First-principles data

## Zr2GeSiO8 (space group I-4, no. 82)
rigid-ion Morse (force field) results
volume: 10 Å³ per atom

## Ti2SnO (space group Cmmm, no. 65)
PBE results
volume: 16 Å³ per atom

## ZrTi2Zn2Sn2 (space group Fmmm, no. 69), -1% biaxial strain in the (010) plane
PET-OMAD-S (machine-learned potential) results
volume: 18 Å³ per atom

## LaY (space group P6_3/mmc, no. 194), at 4 GPa
PET-MAD-S 1.6 (machine-learned potential) results
volume: 32 Å³ per atom

## Li4CS6O (space group P31m, no. 157)
MACE-MPA-0 (machine-learned potential) results
volume: 17 Å³ per atom

## ScInSi2O7 (space group C2/c)
PBE results
volume: 12 Å³ per atom

## MgSn2O3 (space group P3m1)
LDA+U results
volume: 15 Å³ per atom

## RbScCuN2 (space group P-4m2, no. 115)
PBEsol results
remark: doubtful
volume: 18 Å³ per atom